Calculated properties

At the DFT-LDA level, Zn3SeTe2 (space group I-4m2) shows a bulk modulus of 65 GPa.
According to DFT-LDA, Ag3 Bi1 Se4 (space group I-42m, #121) has a computed band gap of 0.00 eV.
At the N12 level, Ba2 Pb1 Si1 Zn2 (space group P-6m2, #187) (+0.75% [1-100]/[11-20] shear strain) shows a density of states within about 0.2 eV of the Fermi level of 0.417 states/eV per atom, an energy relative to the unstrained cell of 0.128 meV/atom and a shear stress of 0.182 GPa.
At the TASK level, Pb2SnS2Te (space group P-3m1) (+2.4% uniaxial strain along [0001]) shows a computed smallest direct gap of 1.006 eV.
According to DFT (PBEsol), La1 Os4 Y1 (space group F-43m, #216) (remark: doubtful) has a phonon-limited resistivity at 300 K of 108.9 μΩ cm.
At the DFT-LDA level, La3 O1 Y1 (space group Pm-3m, #221) (P = 0.5 GPa) shows a volume of 25.3 Å³/atom.
According to DFT-LDA, C3 Ge3 Sn2 (space group Fmm2, #42) (remark: doubtful: it includes the strain energy of another functional's geometry) has an energy of formation of 0.68 eV/atom.
At the PET-OMat-S (machine-learned potential) level, As1 Nb4 P3 (space group C2, #5) ((001) biaxial strain, ε∥ = +1.5%, ε⊥ = 0) shows a lowest optical phonon at the zone centre (negative if imaginary) of 140.6 cm⁻¹.
At the OFR2 level, La4 Pd1 Pt1 Si6 (space group C2, #5) shows a volume of 21.4 Å³/atom.
According to DFT (r2SCAN), Ga2 Nb3 (space group P4/mbm, #127) (remark: without LO-TO splitting) has a top optical phonon of 317 cm-1.
According to CHGNet 0.3.0 (machine-learned potential), Ag1 Au1 Cl6 (space group R-3, #148) (remark: without LO-TO splitting) has a top optical phonon of 239 cm-1.
According to DFT-LDA, YAlN2 (space group P3m1) has a hole mass (harmonic mean over directions) of 1.717 m_e.
According to DFT (r2SCAN), Ca2 Mg1 S1 Te2 (space group Immm, #71) has a lattice constant a of 4.176 Å, a lattice constant b of 6.229 Å, a lattice constant c of 12.76 Å, a density of 3.918 g/cm³ and a mean distance to the nearest neighbour of 2.864 Å.
According to DFT (PBEsol), 33R-silicon carbide (space group R3m, #160) (under biaxial strain of -1% in the (11-20) plane) has a computed smallest direct gap of 2.992 eV. Measurements on unstrained SiC (3C, F-43m) find a smallest direct gap of 6.0 eV (298 K).
According to DFT (PBEsol), K3 P1 S3 (space group R3m, #160) (remark: doubtful) has a mean electron mass of 1.10 m_e.
At the TM level, Au3 Ba1 Ga1 (space group I4mm, #107) shows a computed band gap of 0.00 eV.
At the DFT (PBEsol) level, Cd1 Cl1 F2 Rb1 (space group P4mm, #99) shows a mean electronic relative permittivity of 2.546, a long-wavelength refractive index (mean over directions) of 1.596 and a birefringence (extraordinary less ordinary index) of 0.046.
According to vdW-DF3-opt1, As1 Cu1 Li2 (space group P63/mmc, #194) has an energy of formation of -0.53 eV/atom.
At the vdW-DF3-opt1 level, Ge1 Pt5 (space group C2/m, #12) (remark: doubtful: it includes the strain energy of another functional's geometry) shows an energy of formation of -0.13 eV/atom.
At the SevenNet-0 (machine-learned potential) level, NbS (niobium monosulfide) (space group Pm-3m, #221) shows a lowest optical phonon at the zone centre (negative if imaginary) of -118.0 cm⁻¹.
According to DFT (PBEsol), Cu2 Mg1 Rh1 (space group I-4m2, #119) has an energy of formation of -0.12 eV/atom.
At the DFT (r2SCAN) level, AgH (silver hydride) (space group P63/mmc, #194) shows a density of 8.699 g/cm³, a mean distance to the nearest neighbour of 2.183 Å, a lattice constant a of 3.039 Å, a lattice constant c of 5.197 Å and a mean distance from the H site to its 6 nearest neighbours of 2.183 Å.
According to DFT (r2SCAN), Hg2 S1 Te1 (space group I-42d, #122) (remark: without LO-TO splitting) has a top optical phonon of 247 cm-1.
At the DFT (r2SCAN) level, In6 P5 Sb1 (space group P3m1, #156) shows a lowest optical phonon at the zone centre (negative if imaginary) of 27.72 cm⁻¹, a mean lattice thermal conductivity at 300 K of 17.06 W/(m K), a lattice thermal conductivity across the c axis at 300 K of 20.51 W/(m K) and a mean lattice thermal conductivity at 300 K with a single isotope of each element of 17.14 W/(m K).
At the AK13 level, SiGe7 (space group P-4m2) (at 8 GPa) shows a computed band gap of 1.15 eV.
At the AM05 level, Nb1 O3 Pb1 (space group Pm-3m, #221) (remark: without LO-TO splitting) shows a top optical phonon of 540 cm-1.
According to SOGGA, Al4PAs2Sb (space group R3m) (+3% uniaxial strain along [0001], other dimensions held) has an energy relative to the unstrained cell of 8.619 meV/atom and a uniaxial stress, positive in tension of 3.902 GPa.
According to r2SCAN+D3(BJ), zincblende beryllium sulfide (space group F-43m, #216) (under uniaxial strain of +1% in the [110] direction) has an energy relative to the unstrained cell of 0.715 meV/atom and a uniaxial stress, positive in tension of 1.738 GPa.
According to DFT (PBEsol), BaAgAuSe2 (space group Cmme) has a bulk modulus of 55 GPa.
At the DFT (PBEsol) level, Ru1 Ti3 (space group Cmcm, #63) shows a volume of 15.1 Å³/atom.
At the DFT (r2SCAN) level, Ni1 Si4 Ta1 (space group R-3m, #166) shows a bulk modulus of 163 GPa.
At the DFT (r2SCAN) level, Zr3CdC (space group Pm-3m) shows a volume of 19.0 Å³/atom.